| Compound | Symmetry | Method | Result |
|---|---|---|---|
| Zr2C | R-3m | r²SCAN | net magnetization 0.00 μ_B/atom |
| BaPbCr2O5 | P4/nmm | r2SCAN+U | density 7.04 g cm⁻³ |